1. methylated amorphous SiO2 as a model for SiOCH, with 2.8 Si–CH3 nm⁻² and 1.4 OH nm⁻², reaction O-[C3H9Si]* + Cu(dmap)2 → O-Cu(dmap)* + [C3H9Si]dmap (Cu(dmap)2 = bis(1-dimethylamino-2-propoxo)copper) at a full inhibitor layer of (dimethylamino)trimethylsilane (bound by SiMe3(NMe2) + H* → SiC3H9* + C2H7N; 0.7 per nm²), 1.45 nm² cell: r²SCAN+rVV10 (remark: one patch of a glass that a learned potential made; the slab may have a lower form) reacting Si-O distance at the transition state (shorter of two) 1.72 Å, reacting Si-O distance at the transition state (longer of two) 2.24 Å, reacting Cu-O distance at the transition state (shorter of two) 1.89 Å, reacting Cu-O distance at the transition state (longer of two) 3.41 Å, reacting Cu-N distance at the transition state 2.07 Å